formula  case  functional  remark  result
inverse perovskite InSc3N  structure optimized with r2SCAN  r2SCAN + SOC + Boltzmann transport with a constant relaxation time  the same calculation in r2SCAN missed its lab check on Hall coefficients for a constant mean free path  low-field Hall coefficient R0 at T = 295 K -4.23 ×10⁻¹⁰ m³/C
oxygen vacancy (V_O) in the vicinity of the Al2O3/GaN(0001) interface  amorphous Al2O3 on GaN(000-1) (N face), interface no. 2, 1.1 Å from the interface into the Al2O3, site with 3 Al nearest neighbours  HSE06 hybrid DFT  one site in one model  integrated spin density in charge state +1 1 μ_B; shortest Al–Al internuclear distance across the vacancy with defect charge q = +1 3.10 angstrom; peak single-atom spin from Hirshfeld population analysis, on Al, in the +1 charge state 0.27 μ_B